First-principles data

Cs2AgScCl6 in P4/mmm / SevenNet-0+D3(BJ) (machine-learned potential) / volume 29.1 Å^3/atom
Fe5Co in P-3m1, -0.8% biaxial strain in the (0001) plane / GGA-PBE / volume 10.8 Å^3/atom
sodium tantalum niobium oxide (Na2TaNbO6) in Fm-3m, no. 225, at 12 GPa / LDA / calculated energy band gap 1.97 eV
lead bismuth tantalum oxide (Pb2BiTaO6) in P4/mmm, no. 123, on the lattice of Ba2BiTaO6 / LDA / nearest-neighbor distance averaged over all atoms 2.234 angstrom / avg. NN distance at the Pb site (12 neighbors) 3.008 angstrom